First-principles data

Crystal, System, Method, Remark, Resistance–area product (RA) [fΩ m²], Average electron reflection coefficient [%], Landauer conductance per unit area [×10¹⁵ S/m²]
Σ7 (0001) twist grain boundary in hcp Ti, -, r²SCAN + Landauer transport, this method missed its lab check; may not be converged, 1.92, 56.8, 0.2955
the Ir2Si-terminated MnP-type IrSi(101) / 7.3 O atoms per nm² / Ir2Si-terminated MnP-type IrSi(101) junction, "listed from the bottom up, close-packed rows parallel, the two leads aligned", PBEsol + SOC + Landauer transport, the same calculation in r2SCAN missed its lab check on sharp joins of pure metals; an idealized interface; may not be converged; a lower structure may exist, 10.8, 72.8, 0.06739
(21-34) boundary between twin-related grains of close-packed hexagonal Hf, -, LAK + Landauer transport, the same calculation in r2SCAN missed its lab check, 2.08, 52.2, 0.2511
the Σ73 (11 -3 4)[11-2] symmetric tilt grain boundary in bcc Ta, -, LAK + Landauer transport, the same calculation in r2SCAN missed its lab check; may include another fault beside the boundary; a lower structure may exist; may depend on the cell's size, 1.06, 63.8, 0.6021